DFT results

formula, case, method, remark, mean phonon-defect scattering rate from the mass change alone (2 THz) [ns⁻¹], mean phonon-defect scattering rate from the mass change alone (3 THz) [ns⁻¹], mean phonon-defect scattering rate from the mass change alone (4 THz) [ns⁻¹], mean phonon-defect scattering rate from the mass change alone (6 THz) [ns⁻¹], mean phonon-defect scattering rate from the mass change alone (8 THz) [ns⁻¹], mean phonon-defect scattering rate from the mass change alone (12 THz) [ns⁻¹]
alpha-Al₂O₃, "Sc at the Al position (Sc(Al)), q = -1, 1 unpaired spin, defect density 1e20 cm⁻³, without phonon-carrier scattering", PBEsol (partly with r2SCAN force constants) + T-matrix and Boltzmann transport, the same calculation in r2SCAN missed its lab check on dopants that give free carriers; leaves out scattering by the defect's spin or reorientation; sensitive to a small gap between the defect's levels, 0.038, 0.23, 0.93, 13, 39, 22